Simulation summary

Q: What does r2SCAN on HSE06 geometries give for a complex of a Ga dopant on a Si site and a N dopant on an O site (GaSi–NO) in low quartz (silica) (charge -1, spin 1/2, about C1 symmetry, nucleus: O with 2 Si at 1.60 to 1.63 Å, 2.81 Å from the atom with the most spin) (remark: in a test radical the isotropic part was over 25% off the all-electron value)?
A: The isotropic ¹⁷O hyperfine constant A_iso is 1.26 MHz and the anisotropic part b of the ¹⁷O hyperfine interaction (A∥ = a_iso + 2b) is -1.42 MHz.

Q: What does RPBE//r2SCAN+rVV10 give for the etch step *Ga + *OH + HF(g) + H2O(g) → *Ga-F + H2O(g) + H2O(g) (HF turning OH into H2O, with H2O as the proton's relay, with its F going to Ga) on OH-covered amorphous InGaZnO4 (6.9 nm⁻²) (lateral cell area of 1.16 nm²) (remark: not checked against measurements; one patch of a glass that a learned potential made; the surface is metastable, as it has a lower form)?
A: The E_coads of both molecules before reaction (negative if bound) is -1.11 eV, the reaction energy from the separated reactants to the separated products is -0.53 eV, the reaction energy from the separated reactants to the separated products, at the best site found is -0.43 eV, the reaction energy from the separated reactants to the adsorbed products, before desorption is -0.72 eV and the desorption energy of the two gaseous products together is 0.19 eV.